Calculated properties

At the r²SCAN+rVV10 level, cubic Ta3Al2C(110) grown on rock-salt LiI(110) shows a minimum atom–atom distance between film and substrate of 2.28 Å and an interface dipole Δ of 0.242 eV.

At the r²SCAN+rVV10 with HSE06 band edges level, R-3c Cr2O3(01-12) on Pcca BiGaO3(100), fit 3 shows a valence band offset (Cr2O3 relative to BiGaO3) of 0.216 eV and a conduction band offset (Cr2O3 relative to BiGaO3) of 1.82 eV.

According to r²SCAN+rVV10, tetragonal TiAl3(112) grown on cubic ZnS(110) (remark: this method failed a lab check: work of separation) has a work of separation W_sep of 1.11 J m⁻².

According to r²SCAN with HSE06 band edges, the InAs(110)/TiGe2 interface (remark: this method failed a lab check: a barrier's change between two contacts on one III–V crystal; this method failed a lab check: a barrier's change between two nitrides or other such compounds on Si or Ge) has a φBn of -0.582 eV and a φBp of 0.831 eV.

According to PBEsol, Ni3Sn-type Ni3In (remark: the magnetic order is undecided) has a net magnetic moment μ of 0.13 μB/atom.

At the r²SCAN+rVV10 with HSE06 band edges level, I4/mcm Ta2Ni(101) on Fm-3m CaO(100) (remark: this method failed a lab check: a barrier's change between two metals on one substrate) shows a φBn of 1.08 eV and a φBp of 4.23 eV.

According to r2SCAN, ordered ZnTe0.125Se0.875 in F-43m has a B0 of 63 GPa.

At the r²SCAN+rVV10 level, zinc-blende BeTe(110) grown on cubic Ge(110) shows a work of separation W_sep of 1.60 J m⁻², a minimum atom–atom distance between film and substrate of 2.24 Å and an interface dipole Δ of -0.406 eV.

At the r²SCAN+rVV10 level, cubic CoSi2(111) grown on orthorhombic MoP2(111), fit 2 shows a work of separation W_sep of 2.32 J m⁻², a minimum atom–atom distance between film and substrate of 2.23 Å and a work function of CoSi2 minus that of MoP2 of 0.299 eV.

According to r²SCAN+rVV10, WC-type ZrTe(10-10) grown on cubic FeCo(110) has a work of separation W_sep of 1.76 J m⁻², a minimum atom–atom distance between film and substrate of 2.51 Å and a work function of ZrTe minus that of FeCo of -0.320 eV.

At the r2SCAN level, Ti4Ta9V5Ge6C12 in P3m1 shows a volume of 12.3 Å³/atom.

According to r²SCAN+rVV10, fluorite CaF2(111) grown on trigonal MgAl2C2(10-11), fit 2 has a work of separation W_sep of 0.702 J m⁻², a minimum atom–atom distance between film and substrate of 1.86 Å and an interface dipole Δ of -1.23 eV.

At the r²SCAN+rVV10 with HSE06 band edges level, the cubic SrF2(110)/tetragonal Bi2O2Se(103) heterojunction, fit 2 shows a valence band offset (SrF2 relative to Bi2O2Se) of -4.24 eV and a conduction band offset (SrF2 relative to Bi2O2Se) of 3.89 eV.

At the r²SCAN+rVV10 level, hexagonal LaGa2(0001) grown on orthorhombic AlGaN2(100) [wurtzite (11-20)] (remark: this method failed a lab check: work of separation) shows a work of separation W_sep of 2.46 J m⁻².

At the r²SCAN+rVV10 with HSE06 band edges level, the hexagonal GaN(11-20)/tetragonal CuBSe2(101) heterojunction shows a valence band offset (GaN relative to CuBSe2) of -1.59 eV and a conduction band offset (GaN relative to CuBSe2) of -0.736 eV.

According to r²SCAN+rVV10, rock-salt LiF(100) grown on monoclinic La2Si2O7(001) has a work of separation W_sep of 0.750 J m⁻², a minimum atom–atom distance between film and substrate of 1.81 Å and an interface dipole Δ of -1.10 eV.